Computed values

At the GGA-PBEsol level, AlHf3N2 [P63/mmc] shows a volume of 14 Å³ per atom.

According to HSE, tetragonal Cu2AgPSe4 [I-42m] has a volume of 22 Å³ per atom.